r2SCAN run on Na2MgAlF7 weberite, V_F⁰ defect (next to 1 Al and 1 Mg), 44-site supercell, all Δμ = 0 relative to the elemental phases finished: defect formation energy = 7.05 eV
r2SCAN run on orthorhombic MgCdSTe (I212121, No. 24), O_i⁰ defect, 32-site supercell, all Δμ = 0 relative to the elemental phases finished: defect formation energy = -1.02 eV
vdW-DF-C09 run on rhombohedral SnSiO3 (R-3, No. 148), Li_i⁰ defect, 30-site supercell, all Δμ = 0 relative to the elemental phases (remark: doubtful: it includes the strain energy of another functional's geometry) finished: defect formation energy = 0.11 eV
PBEsol run on tetragonal Zr4FeCo (I422, No. 97), V_Fe⁰ defect, 24-site supercell, all Δμ = 0 relative to the elemental phases finished: defect formation energy = 1.70 eV
PBEsol run on orthorhombic TiTa2NbCo8 (Pmm2, No. 25), Ti_Ta⁰ defect (next to 12 Co, 2 Ta and 2 Ti), 24-site supercell, all Δμ = 0 relative to the elemental phases finished: defect formation energy = -0.25 eV
PET-OMAD-S (machine-learned potential) run on monoclinic W2MoN3 (C2, No. 5), W_Mo⁰ defect, 36-site supercell, all Δμ = 0 relative to the elemental phases finished: defect formation energy = 0.55 eV
PBEsol run on tetragonal Hf2Ni9Sn (P4/mmm, No. 123), V_Ni⁰ defect (site 1 of 4), 48-site supercell, all Δμ = 0 relative to the elemental phases finished: defect formation energy = 1.14 eV
HSE06 run on Y3IrPd2Al3 (P31m), neutral Al-on-Y antisite, 27-atom cell, from the pure elements (remark: doubtful: it includes the strain energy of another functional's geometry) finished: defect formation energy = 1.01 eV
LDA run on tetragonal V3Te2 (I4/mmm, No. 139), v_Te⁰ defect, supercell of 25 atoms, under tellurium-rich conditions (remark: doubtful: it includes the strain energy of another functional's geometry) finished: defect formation energy = 1.57 eV
r²SCAN+SOC run on triclinic Y6Si2SbTe3 (P-1, No. 2), Sb_Si⁰ defect, 36-site supercell, all Δμ = 0 relative to the elemental phases (remark: doubtful: it includes the strain energy of another functional's geometry) finished: defect formation energy = -0.91 eV
HSE06 run on orthorhombic Sr2Rh5Zn5 (Pmmm, No. 47), V_Sr⁰ defect (next to 12 Rh and 6 Zn), 24-site supercell, all Δμ = 0 relative to the elemental phases (remark: doubtful: it includes the strain energy of another functional's geometry) finished: defect formation energy = 3.40 eV
PET-OMAD-S (machine-learned potential) run on rhombohedral Ti4NbMo3C4 (R3m, No. 160), H_i⁰ defect, 24-site supercell, all Δμ = 0 relative to the elemental phases finished: defect formation energy = -0.86 eV